Computed values

## Ba₂NiO₄ (I4/mmm, #139)
PBEsol results
computed electronic band gap: 0.00 eV

## Mg₆AgAl (Fmmm, #69)
LDA results
density of states within about 0.4 eV of the Fermi energy: 0.414 states/eV per atom

## wolframite-type scandium tantalate, point defect C(O) (next to 2 Sc and 1 Ta), 1 of 16 replaced
PBEsol results
lattice constant a: 4.838 Å
cell length b: 5.728 Å
cell length c: 5.099 Å
mean dopant–neighbour distance over the 3 closest atoms: 2.180 Å
change in cell volume per atom: 1.970 %

## θ-manganese mononitride (I4/mmm, #139), point defect Cu(Mn), 1 of 16 replaced
HSE06 results
density of states within about 0.4 eV of the Fermi energy: 0.200 states/eV per atom
spin polarization near the Fermi level: 3.04 %
total magnetization of the cell: 5.158 μB
largest local magnetic moment (spin contribution): 3.702 μB

## ErAgTe2 (P-421m)
PBEsol results
magnetic moment per atom: 0.69 μB/atom

## SiC₂N₄ (Pn3̄m, #224), point defect Mo(Si), 1 of 8 replaced
vdW-DF-C09 results
computed widest gap in the density of states around EF: 1.603 eV
computed HOMO-LUMO gap: 0.685 eV

## Hf₂Zr₂NbS₁₀ (P3m1, #156), neutral point defect V(Hf) (site 1 of 2), supercell size: 45 atoms, reference: pure elements
PET-OMAD-S (machine-learned potential) results
remark: doubtful: it includes the strain energy of another functional's geometry
defect formation energy: 6.97 eV

## Co₃Pt₃Ni₂ (Immm, #71), (100) surface plane, 5.4-Å-thick slab
r2SCAN results
surface energy per unit area: 2.26 J/m^2

## Ba₂MgSO₆ (Fm3̄m, #225)
r2SCAN results
mean atomic volume: 11.9 Å³/atom

## Fe₂TlS₂ (I4/mmm, #139), point defect Co(Fe), 1 of 10 replaced
PBEsol results
substitutional energy: 0.21 eV

## Ti₂Au (I4/mmm, #139)
r²SCAN+rVV10 results
remark: doubtful: it includes the strain energy of another functional's geometry
formation energy: -0.39 eV/atom

## Zr₄S₅SeTe₂ (Pm, #6), nanosheet, 1-layer
r²SCAN+D3(BJ) results
EA: 5.08 eV

## In3Ga2As4Sb (Cm)
PBEsol results
arithmetic mean of the Voigt and Reuss shear moduli: 29.80 GPa
Young's modulus (Voigt–Reuss–Hill average): 76.08 GPa
VRH Poisson's ratio: 0.277
Vickers hardness HV from an empirical formula: 4.499 GPa
longitudinal sound speed in the polycrystalline material: 4.165 km s⁻¹
polycrystalline transverse sound velocity: 2.315 km s⁻¹

## LaHfAu₂Ga₂ (Amm2, #38), neutral point defect V(Ga), supercell size: 24 atoms, reference: pure elements
PET-OMAD-S (machine-learned potential) results
defect formation energy: 2.04 eV

## D022 niobium trialuminide, point defect In(Al) (site 2 of 2), dopant: In, 6.67%
HISS results
density of states within about 0.4 eV of the Fermi energy: 0.126 states/eV per atom

## BaIr2Sn2 (P4/nmm), (100) surface, 4.5 Å film
HSE06 results
remark: doubtful: it includes the strain energy of another functional's geometry
surface energy per unit area: 0.79 J/m^2